First-principles data

AlRuCa (space group Imma) | r²SCAN | ρ_calc 4.97 g cm⁻³ | E_compound − E_competing phases 169 meV per atom | cohesive energy (E_coh) 4.30 eV/atom | D(E_F) 0.52 per eV per atom
ordered CsSbTe0.25SeS0.75 (space group P-1) | r2SCAN+rVV10 | ρ_calc 4.63 g cm⁻³ | E_compound − E_competing phases 9 meV per atom | cohesive energy (E_coh) 3.13 eV/atom
GaZn2Au3Ni2 (space group P4/mmm) | r²SCAN | ρ_calc 13.30 g cm⁻³ | E_compound − E_competing phases 29 meV per atom | cohesive energy (E_coh) 3.39 eV/atom | D(E_F) 0.37 per eV per atom
DyNaO2 (space group I41/amd) | r2SCANh | ρ_calc 6.73 g cm⁻³ | E_compound − E_competing phases -121 meV per atom